crystal; space group; case; functional; remark; result
RaBe₂P₂ (100); I4/mmm; t_film = 9.4 Å; PET-MAD-S 1.6 (machine-learned potential); -; surface energy 0.8 J/m2
ordered In₀.₅Al₀.₅P₀.₅Sb₀.₅; R3m; -; PBEsol; -; ΔHf -0.1 eV/atom
CaCrNiAs2; I-4m2; W substituting for Cr, 1 in 5; BEEF-vdW; doubtful: it includes the strain energy of another functional's geometry; substitutional energy 0.9 eV
Sc₂MgGa; Fm3̄m; -; r2SCAN; -; "unit cell dimension a 6.864 Å; density 3.777 g/cm^3; average nearest-neighbor distance ⟨dNN⟩ 2.972 Å; mean interatomic distance between magnesium and its 8 nearest neighbouring atoms 2.972 Å"
Ga₃BNAs₃ (010); Cm; t_film = 7.3 Å; PBEsol; -; electron affinity χ 4.1 eV
Sc₂Hf₃N₄ (101̄1); P3̄m1; t_film = 5.4 Å; PBEsol; -; surface energy 2.4 J/m2
Pd₈Al (001); I4/mmm; t_film = 5.8 Å; vdW-DF; -; DOS within ~0.2 eV of EF 1.222 states/eV per atom
LaYRuCu (110); F4̄3m; t_film = 4.9 Å; r2SCAN+SOC; -; theoretical band-gap energy 0.0 eV
Pt₄Sn (001); Imma; t_film = 14.7 Å; r2SCAN; -; DOS within ~0.2 eV of EF 0.799 states/eV per atom
Cu2ZnSnSe4; I-42m; Ge substituting for Se, 6.25% Ge; HSE06; -; theoretical E_gap (HOMO-LUMO) 0.000 eV
ZrSn3Se8; P2/m; In substituting for Sn (site 1 of 2), 1 in 9; r2SCAN+D3(BJ); -; substitutional energy 0.3 eV
VNi₂Ga; P6₃/mmc; neutral N interstitial (Nᵢ), supercell size: 32 atoms; r2SCAN+rVV10; -; DOS within ~0.4 eV of EF 0.671 states/eV per atom
FrHClBr; Pm; neutral Br vacancy defect (v_Br), 32-site supercell, all Δμ = 0 relative to the elemental phases; r2SCAN; -; E_form 3.6 eV
Fe6IrGa; R-3m; Hg substituting for Ga, 1 in 4; BLYP; -; "DOS within ~0.4 eV of EF 0.894 states/eV per atom; spin polarization near EF -18.68 %; total magnetic moment per cell 59.23 Bohr magnetons; highest spin moment of any atom 2.481 Bohr magnetons"
ikunolite (Bi4S3); R-3m; P substituting for S (6-fold site), 1 in 12; vdW-DF2; -; DOS within ~0.4 eV of EF 0.172 states/eV per atom
AgCu₂Zn₃ (110); P4/mmm; t_film = 8.0 Å; r2SCAN; -; surface energy 1.3 J/m2